{"compound": "Pd(SO4)2", "space_group": "C2/m", "system": "p-type conduction", "method": "r2SCAN+SOC", "remark": "The undoped crystal's own electrons and holes change the coefficient by 10 μV/K or more up to 10¹⁸ per cm³ at 900 K, and the second set's often at heavier doping and lower temperature too. Those values hang on the gap, and on giving electrons and holes the same relaxation time. r2SCAN usually makes a gap too narrow. HSE06 gives these bands a gap of 2.83 eV; The holes are so heavy that they may hop rather than move in bands, which the calculation assumes", "Seebeck coefficient at 900 K and a carrier concentration of 1e+18 cm⁻³ [μV K⁻¹]": 839, "Seebeck coefficient at 900 K and a carrier concentration of 1e+19 cm⁻³ [μV K⁻¹]": 654, "Seebeck coefficient at 900 K and a carrier concentration of 1e+20 cm⁻³ [μV K⁻¹]": 456, "Seebeck coefficient at 900 K and a carrier concentration of 1e+21 cm⁻³ [μV K⁻¹]": 256}
{"compound": "CaRh2B2", "space_group": "Fddd", "system": "p-type conduction", "method": "r2SCAN+SOC", "remark": "The undoped crystal's own electrons and holes change the coefficient by 10 μV/K or more up to 10²¹ per cm³ at 300 K, up to 10²¹ at 600 K and up to 10²¹ at 900 K, and the second set's often at heavier doping and lower temperature too. Those values hang on the overlap, and on giving electrons and holes the same relaxation time. r2SCAN can close a real gap. HSE06 gives these bands no gap", "Seebeck coefficient at 900 K and a carrier concentration of 1e+18 cm⁻³ [μV K⁻¹]": 16, "Seebeck coefficient at 900 K and a carrier concentration of 1e+19 cm⁻³ [μV K⁻¹]": 16, "Seebeck coefficient at 900 K and a carrier concentration of 1e+20 cm⁻³ [μV K⁻¹]": 18, "Seebeck coefficient at 900 K and a carrier concentration of 1e+21 cm⁻³ [μV K⁻¹]": 30}
{"compound": "MgS2", "space_group": "Pa-3", "system": "holes", "method": "r2SCAN+SOC", "Seebeck coefficient at 900 K and a carrier concentration of 1e+18 cm⁻³ [μV K⁻¹]": 768, "Seebeck coefficient at 900 K and a carrier concentration of 1e+19 cm⁻³ [μV K⁻¹]": 570, "Seebeck coefficient at 900 K and a carrier concentration of 1e+20 cm⁻³ [μV K⁻¹]": 372, "Seebeck coefficient at 900 K and a carrier concentration of 1e+21 cm⁻³ [μV K⁻¹]": 178}
{"compound": "Ag6SiO4(SO4)", "space_group": "I41/amd", "system": "electron transport", "method": "HSE06+SOC", "Seebeck coefficient at 900 K and a carrier concentration of 1e+18 cm⁻³ [μV K⁻¹]": -512, "Seebeck coefficient at 900 K and a carrier concentration of 1e+19 cm⁻³ [μV K⁻¹]": -380, "Seebeck coefficient at 900 K and a carrier concentration of 1e+20 cm⁻³ [μV K⁻¹]": -193, "Seebeck coefficient at 900 K and a carrier concentration of 1e+21 cm⁻³ [μV K⁻¹]": -58}